Q: What does HSE06+D3(BJ) give for TaWO4 (Cm)?
A: The theoretical electronic band gap is 0.0 eV.

Q: What does HISS give for a (110)-oriented LaScGa2 surface (Fm-3m) (12.5 Å film)?
A: The theoretical electronic band gap is 0.0 eV.

Q: What does hybrid DFT (HSE06) give for a (100)-oriented PdZrAs2 surface (P4/nmm) (3.9 Å film)?
A: The theoretical electronic band gap is 0.0 eV.

Q: What does HISS give for a slab cut parallel to the (100) plane of CaAgCuSi2 (about 8 Å thick, with Zn for the outermost Ag)?
A: The theoretical electronic band gap is 0.0 eV.

Task: estimate the hybrid DFT (HSE06) result for a (100)-oriented LaZnAl surface (Imm2) (9.2 Å film).
Answer: theoretical electronic band gap 0.0 eV

Q: What does DFT (r2SCAN) give for a (001)-oriented FeCo5Ga6 surface (Immm) (6.0 Å film)?
A: The theoretical electronic band gap is 0.0 eV.

Q: What does DFT (r2SCAN) give for the (001) surface of Hg3ZrSe2Br6 (P21/c) (20.3 Å film)?
A: The theoretical electronic band gap is 1.6 eV.

Task: estimate the r²SCAN+D3(BJ)-ATM result for cesium hexabromotungstate(IV) (Cs2WBr6) (Fm-3m).
Answer: theoretical electronic band gap 0.0 eV

Task: estimate the mBJ result for lead carbonate (PbCO3) (R32).
Answer: theoretical electronic band gap 4.8 eV
In experiments on PbCO3 (Pnma), the band gap is 4.4 eV.

Task: estimate the CAM-B3LYP result for Hf2ZrS5Te (P1).
Answer: theoretical electronic band gap 4.0 eV

Task: estimate the HISS+SOC result for the (10-11) facet of hexalithium uranate (Li6UO6) (R-3m) (5.2 Å film).
Answer: theoretical electronic band gap 4.8 eV

Q: What does MGGAC give for a (010)-oriented ordered WGe0.5Si1.5 surface (Immm) (11.9 Å film)?
A: The theoretical electronic band gap is 0.0 eV.

Q: What does MS-B86bl give for a (11-20)-oriented Rb4PtAs2 surface (R-3m) (8.7 Å film)?
A: The theoretical electronic band gap is 0.0 eV.

Q: What does hybrid DFT (HSE06) give for the (110) surface of VCr2Mn3 (P4/mmm) (9.9 Å film)?
A: The theoretical electronic band gap is 0.0 eV.

Task: estimate the DFT (PBEsol) result for a (100)-oriented Ca3Ir2B surface (C2/c) (9.0 Å film).
Answer: theoretical electronic band gap 0.0 eV

Q: What does DFT (PBEsol) give for a (100)-oriented Ir8Co surface (I4/mmm) (16.1 Å film)?
A: The theoretical electronic band gap is 0.0 eV.